First-principles data

HSE06 hybrid DFT gives O-deficient site (V_O) with 2 F added, close to the a-Al2O3/a-In3GaZn2O8 interface (5.2 angstroms inside the Al2O3 (amorphous) from interface 1) (remark: one site in one model; shallow levels aren't counted) an only stable charge state within the gap of amorphous In3GaZn2O8 of 0.00 e.

HISS gives Sn on In's site with added H near the interface of amorphous HfO2 on amorphous In3GaZn2O8 (6.6 Å into the amorphous In3GaZn2O8 from interface 1) (remark: one site in one model; shallow levels aren't counted) an only stable charge state within the gap of amorphous In3GaZn2O8 of 2 e.